Within PBE, I substituting for S in WMo3S2Te6 in P-6m2 (1 in 6) (remark: doubtful: it includes the strain energy of another functional's geometry) is found to have a substitution energy of 1.3 eV. An antimony-for-germanium substitution in GeSi3C3Sn in P3m1 (substituted fraction x = 1/4) was studied in SCAN (remark: doubtful: it includes the strain energy of another functional's geometry), where its substitution energy equals 1.6 eV. A palladium-for-cobalt substitution in C15 Co2Ta in Fd-3m (substituted fraction x = 1/16) was studied in r²SCAN+rVV10 (remark: doubtful), where its substitution energy equals 0.5 eV. In substituting for Cd (site 2 of 4) in Cd4SeTe3 in Pm (1 in 16) was studied in PBEsol, where its substitution energy equals 0.7 eV. Within PET-OMat-S (machine-learned potential), a bismuth-for-germanium substitution (site 1 of 2) in SnGe3Se8 in P-4 (substituted fraction x = 1/6) is found to have a substitution energy of 0.9 eV. A nickel-for-titanium substitution in FeB-type titanium monosilicide (substituted fraction x = 1/16) was studied in PBE, where its substitution energy equals 2.1 eV. A cadmium-for-gallium substitution (site 4 of 4) in Al4Ga4P3As5 in Pm (substituted fraction x = 1/8) was studied in PBE (remark: doubtful: it includes the strain energy of another functional's geometry), where its substitution energy equals 1.3 eV. An indium-for-gallium substitution (site 2 of 2) in AlGa2As3 in P63mc (substituted fraction x = 1/12) was studied in LDA (remark: doubtful: it includes the strain energy of another functional's geometry), where its substitution energy equals 0.3 eV.